Simulation summary

Q: What does r2SCAN give for As_Si-C_Si in Si (charge state -1, C_3v symmetry)?
A: The mean distance from C to 3 Si neighbours (for the defect's C, 64-site cell, one k-point) is 1.877 Å and the net spin moment is 0 μB.

Q: What does r²SCAN+rVV10 give for the coincidence interface of Cu(111) with Ti(0001) (matched at 4:3 surface cells, rotated by 30°, Ti strained by -0.6% and -0.6%) (remark: not checked against measurements; an idealized interface)?
A: The work of cleaving inside the Cu, leaving its interfacial layer attached is 3.50 J/m².

Q: What does r2SCAN give for polar orthorhombic (Pca21) Hf0.5Zr0.5O2 with Mn on 3.12% of the cation sites and compensating vacancies on 1.56% of the O sites (stress-free, one quasi-random Zr16Hf15MnO63 cell, uniform polarization reversal with the polar and spacer layers swapping roles) (remark: the same calculation in r2SCAN+rVV10 missed its lab check; another path to the same state is lower; real films switch at far lower fields)?
A: The intrinsic coercive field from the path's steepest slope (forward) is 14.5 MV/cm and the intrinsic coercive field from the path's steepest slope (backward) is 12.3 MV/cm.

Q: What does r²SCAN+rVV10 give for initially bare Cu(100), after adsorbing 23.7 H per nm² (1.01 nm² cell) (remark: a rebuilt layer, which a real surface needn't reach)?
A: The number of broken back bonds in the cell is 24.

Task: estimate the r²SCAN+rVV10 result for H2 adsorbed on a full inhibitor layer of (dimethylamino)trimethylsilane (bound by SiMe3(NMe2) + H* → SiC3H9* + C2H7N; 2.7 per nm²) on amorphous WO3 surface bearing 4.1 OH groups per square nanometer, a model of the native oxide on W metal (1.46 nm² surface unit cell) (remark: one patch of a glass that a learned potential made).
Answer: change in the cell's dipole moment on adsorption (positive if its positive end points outward) 0.01 e Å, zero-point correction to the adsorption energy 0.06 eV and harmonic entropy of adsorption (250 °C, 1 bar) -74 J/(mol K)

Q: What does r²SCAN+rVV10//rev-vdW-DF2 give for the reaction Mo(CH2CHCH2)Cp(CO)2* + H* → MoCp(CO)2* + CH3CHCH2* on Mo(110) (remark: the same calculation in rev-vdW-DF2 missed its lab check; only an estimate, as no saddle converged)?
A: The activation barrier from the separately adsorbed reactants is 1.74 eV.

Q: What does r²SCAN-D4//ωB97X-D3(BJ) give for the insertion channel of the gas-phase SiH2 + TaBr5 reaction leading to Ta(SiH2Br)Br4 (remark: the same calculation in ωB97M-V missed its lab check on transition metals' reaction enthalpies; the bond is only partly broken in the product)?
A: The reaction enthalpy at 298 K is -221.0 kJ/mol.

Task: estimate the r²SCAN + T-matrix and Boltzmann transport result for the Ge_Al defect in α-Al2O3 in No. 167 (orientational average, Ge in an off-center position, net defect charge -3, free-carrier scattering omitted) (remark: this method missed its lab check on dopants that give free carriers; the defect's scattering is probably a little low; may not be converged in the phonon mesh).
Answer: lattice thermal conductivity at 300 K (1e17 defects/cm³) 39.5 W/(m K), lattice thermal conductivity at 300 K (1e18 defects/cm³) 38.9 W/(m K), lattice thermal conductivity at 300 K (1e19 defects/cm³) 35.4 W/(m K), lattice thermal conductivity at 300 K (1e20 defects/cm³) 22.5 W/(m K) and lattice thermal conductivity at 300 K (1e21 defects/cm³) 9.06 W/(m K)

Q: What does r2SCAN give for Co substituting for Si at the coincidence interface of Si-terminated CoSi2(111) with bcc Ta(110) (most stable site, one antisite atom per 1.22 nm², matched at 5:8 surface cells, rotated by 24.7°, Ta strained by 0.5% and -1.5%) (remark: an idealized interface, with no sites tried inside the Ta)?
A: The shortest Co-Si distance from the antisite atom is 2.33 Å, the shortest Co-Co distance from the antisite atom is 2.49 Å, the Bader charge of the Co antisite atom is -0.26 e, the Hirshfeld magnetic moment of the Co antisite atom is 0.00 μB and the Voronoi volume of the Co antisite atom is 10.2 Å³.

Task: estimate the r²SCAN with HSE06 band edges result for interstitial Fe in wurtzite AlN in P63mc (remark: a lower state may be missing; a charge may not be stable).
Answer: lowest stable charge -1 e

Q: What does PBEsol give for a 3-atom Co cluster on monolayer 1T-HfS2 (lowest form found, unreacted with the surface) (remark: the same calculation in r2SCAN+rVV10 missed its lab check; rests on an intact structure that is metastable against reacting with the surface)?
A: The binding energy per atom against isolated adatoms (positive if bound) is -0.01 eV, the energy to detach one atom as an isolated adatom is 0.38 eV, the energy per atom relative to the bulk metal is 0.97 eV and the binding energy per atom against free atoms (positive if bound) is 4.85 eV.

Task: estimate the r²SCAN+rVV10 result for one H2O molecule in vitreous Sc2O3 (guest stationary in the most stable position of one cell, its centre 1.94 Å from the nearest atom of the empty glass, nearest guest–host pair H–O at 1.34 Å) (remark: a learned potential made the glass; for the intact gas, which may also react with the glass).
Answer: harmonic wavenumber of the guest with the glass held still (7th highest mode) 480 cm-1, harmonic wavenumber of the guest with the glass held still (8th highest mode) 340 cm-1 and harmonic wavenumber of the guest with the glass held still (9th highest mode) 230 cm-1

Task: estimate the ωB97M-V//ωB97X-D3(BJ) result for removal of one neutral chlorine atom from TeCl(NCO)⁺ in vacuum to leave Te(NCO)⁺ (remark: not checked against measurements).
Answer: dissociation energy at 0 K 2.61 eV

Task: estimate the PBEsol result for perovskite-phase SrTiO3 with Hf occupying 1 of the Ti sites in 4 formula units (strained (001) film lattice-matched in plane to SrRuO3, P1 space group, indexed on the pseudocubic cell with a ≤ b) (remark: not checked against measurements; functionals give different space groups; for one orientation of the dopants; omits the quantum motion that keeps real SrTiO3 non-polar; includes local shifts around the defects).
Answer: mean polar displacement of Ti along a 0.011 Å, mean polar displacement of Ti along b 0.010 Å and mean polar displacement of Ti along c 0.091 Å

Task: estimate the r²SCAN+rVV10 result for polar orthorhombic (Pca21) ZrO2 with Se on 6.25% of the anion sites (fully relaxed Zr32O60Se4 supercell, single-domain, x_1 along the long axis and x_3 along P, with P referenced to fluorite) (remark: not checked against measurements).
Answer: elastic constant C44 53 GPa, elastic constant C55 76 GPa and elastic constant C66 101 GPa

Task: estimate the ωB97X-D3(BJ) result for the first-order saddle point on the gas-phase protolysis pathway from TaCl5 + CH3OH to Ta(CH3O)Cl4 + HCl (singlet reaction channel).
Answer: H-Cl distance (forming bond) 1.42 Å and H-Cl Mayer bond order (forming bond) 0.69

Task: estimate the RPBE//rev-vdW-DF2 result for CO(ads) on Ru(10-15) (1.35 nm² surface supercell) (remark: the surface itself rearranges; a forced packing, past saturation).
Answer: mean adsorption energy per adsorbate (negative if bound) (18.5 per nm²) -0.43 eV

Task: estimate the HSE06 result for the Cl_O defect in m-ZrO2 (charge +2, spin 1/2, on the O site with 3 Zr at a mean 2.09 Å, about C1 symmetry, nucleus: Zr with 6 O at 2.03 to 2.20 Å and 1 Cl at 2.48 Å, 4.2 Å from the atom with the most spin) (remark: this charge is never the stable one; the isotropic part is numerically unsure by about 3 MHz; the isotropic part lacks core polarization).
Answer: isotropic ⁹¹Zr hyperfine coupling a 2.15 MHz

Task: estimate the TASK on r²SCAN geometries result for 3C-SiC (F-43m) with Al on 3.12% of the C sites (1.5×10²¹ cm⁻³) (periodic array of neutral dopants, at the undoped r2SCAN lattice, no spin-orbit coupling) (remark: not checked against measurements).
Answer: band velocity relative to the undoped band's (corrected for the array's band folding, valence band, at the level that one hole per dopant would reach) 0.93, spectral weight kept by the unfolded band (valence band, at the level that one hole per dopant would reach) 66 %, share of the band on Al (valence band, at the level that one hole per dopant would reach) 0.7 % and share of the band on the replaced atom before doping (valence band, at the level that one hole per dopant would reach) 2.3 %

Q: What does ωB97M-V//ωB97X-D3(BJ) give for the gas-phase reaction Hf(CH3O)3Cp + C6H5OH → Hf(OC6H5)(CH3O)3 + CpH (second reactant: a molecular model of a phenolic hydroxyl; surface modeled: an oxidised carbon mask, or a resist) (remark: not checked against measurements)?
A: The reaction enthalpy at 298 K is 2.8 kJ/mol, the Gibbs energy of reaction at 100 °C and 1 bar is -7.9 kJ/mol, the Gibbs energy of reaction at 200 °C and 1 bar is -9.5 kJ/mol, the Gibbs energy of reaction at 300 °C and 1 bar is -10.8 kJ/mol and the Gibbs energy of reaction at 400 °C and 1 bar is -11.9 kJ/mol.

Q: What does B2GP-PLYP-D3(BJ)//ωB97X-D3(BJ) give for gaseous IrClBr⁺ (quintet, cation of: bromochloroiridium) (remark: the singlet is spin-contaminated, so the true gap may differ much; a ground state's spin is unsure)?
A: The electronic energy of the singlet relative to the quintet is 0.31 eV.

Q: What does r2SCAN give for Ru on Ni's site in amorphous Ni55W45 (mean over sites) (remark: not checked against measurements; a learned potential made the glass; sites were chosen for an easy hop of the host's atom)?
A: The binding energy to a neighbouring Ni vacancy (positive if they attract) is -0.01 eV.

Task: estimate the harmonic transition-state theory on rev-vdW-DF2 result for the reaction Al(CH3CH(CH2)CH3)3F* + IrF5* → Al(CH3CH(CH2)CH3)2F* + Ir(CH3CH(CH2)CH3)F5* on Al/Ir-terminated IrAl(110) (remark: this method missed its lab check on barriers; a bond is so stretched that an adsorbate may be little more than its pieces; the path may rise further; the barrier may be far too high, as the path may not begin at the reactant's lowest pose; the path may not begin at the reactant's pose; only an estimate, as no saddle converged).
Answer: log10 of the forward rate constant in s⁻¹ (200 °C, per site at unit coverages) -20.1, log10 of the forward rate constant in s⁻¹ (300 °C, per site at unit coverages) -14.3, log10 of the forward rate constant in s⁻¹ (400 °C, per site at unit coverages) -10.1 and log10 of the backward rate constant in s⁻¹ (300 °C, per site at unit coverages) -21.2

Q: What does r2SCAN give for hydrogen interstitial (H_i) in a-In-Ga-Zn-O with In:Ga:Zn = 5:1:6 (net charge -1, H bridging three In atoms at 1.89, 2.00 and 2.18 Å, minimum H–O separation 2.51 Å) (remark: a learned potential made the glass; this method's wavenumbers just missed their lab check)?
A: The highest harmonic wavenumber of H is 1500 cm-1 and the Bader charge of H is -0.50 e.

Task: estimate the ωB97X-D3(BJ) result for gaseous HfH2Cl2 (name: dichlorodihydridohafnium).
Answer: Hf-H distance (center to ligand) 1.836 Å, Hf-Cl distance (center to ligand) 2.319 Å, Cl-Hf-Cl angle 116 degrees, Cl-Hf-H angle 108 degrees and H-Hf-H angle 108 degrees

Task: estimate the RPBE//r²SCAN+rVV10 result for the etch reaction NiCl2(s) + 2 NMe3(g) → NiCl2(NMe3)2(g) of bulk NiCl2 in R-3m (remark: only r2SCAN+rVV10 has a lab check's verdict).
Answer: overall reaction energy per atom removed -0.26 eV

Task: estimate the HSE06 result for near-interface Si dangling bond (back bonds: 2 N, 1 O) in Si4O5N2 on Si(001) (4.1 Å into the amorphous Si4O5N2 from interface 1, total charge 0, reaction: Si-H + H′2 → Si-H′ + HH′) (remark: one path at one site in one model; not checked against measurements).
Answer: energy of the initial state relative to the neutral passivated site alone and H2 in the gas 0.13 eV, energy of the transition state relative to the neutral passivated site alone and H2 in the gas 2.04 eV and energy of the final state relative to the neutral passivated site alone and H2 in the gas -0.97 eV

Task: estimate the RPBE result for a single Co atom adsorbed at the B step edge (triangular microfacet) of Pt(111) (remark: the same calculation in r2SCAN+rVV10 missed its lab check on barriers).
Answer: hopping barrier on the upper terrace 0.206 eV, hopping barrier along the step's foot 0.203 eV, barrier for descending the step by a hop, from its upper edge 0.414 eV, Ehrlich-Schwoebel barrier by a hop (descent saddle less terrace saddle) 0.223 eV, barrier for descending the step by exchange, from its upper edge 0.472 eV and Ehrlich-Schwoebel barrier by exchange (descent saddle less terrace saddle) 0.281 eV

Q: What does RPBE//rev-vdW-DF2 give for the reaction Ti(CH3NCH2)(N(CH3)2)* → Ti(N(CH3)2)* + CH3NCH2* on N/Ti-terminated TiN(100)?
A: The activation barrier from the adsorbed reactant is 2.06 eV.

Task: estimate the PBE0-D3(BJ)//ωB97X-D3(BJ) result for the O-atom transfer WOF4(g) + CO(g) → WF4(g) + CO2(g) (remark: the same calculation in ωB97M-V missed its lab check on activation energies; part of the path wasn't followed, so the barrier may be higher; a far lower saddle may exist).
Answer: transition-state enthalpy at 298 K (relative to the separated reactants, singlet path) 138.7 kJ/mol

Task: estimate the r²SCAN on r²SCAN+rVV10 geometries result for a free-standing (211) slab of antipolar orthorhombic (Pbca) HfO2 with 2 cation layers (hkl relative to a 10.0 Å × 5.2 Å × 5.0 Å cell, unpassivated) (remark: not checked against measurements).
Answer: surface energy (mean of both faces) 1.38 J/m², energy relative to the bulk monoclinic (P21/c) phase 1003.9 meV per cation, energy of the crystal that it was cut from relative to the bulk monoclinic (P21/c) phase 44.1 meV per cation and magnitude of the difference between its faces' vacuum levels 0.00 eV

Task: estimate the ωB97M-V//ωB97X-D3(BJ) result for gaseous RuOCl3 (name: trichlorooxoruthenium).
Answer: Ru 4d share of the extra electron's orbital in the relaxed anion 63 %, Cl 3p share of the extra electron's orbital in the relaxed anion 28 %, O 2p share of the extra electron's orbital in the relaxed anion 8 % and root-mean-square radius of the extra electron's orbital in the relaxed anion 1.6 Å